DFT results

Formula, Case, Method, Mean 2D Young's modulus [N/m]
SrBrI, 2D sheet, SevenNet-l3i5 (machine-learned potential), 12.78